1. rutile-type TiO2–SnO2 superlattice with (100) interfaces, 1 and 1 cation planes in turn, stress-free, space group Cmm2, the ideal rutile cell's axes, single domain at 0 K and fixed strain: DFT-LDA (remark: the same calculation in r2SCAN+rVV10 missed its lab check; the cell is polar, so this may be a frozen ferroelectric's response; undoped rutile TiO2 comes out much too soft) orientationally averaged static dielectric constant 43.4, static permittivity ε_⊥ perpendicular to the layers 22.1, static dielectric constant ε_0 in the a direction 22.1, total (electronic + ionic) dielectric constant along b 22.1, static permittivity ε_c 86.0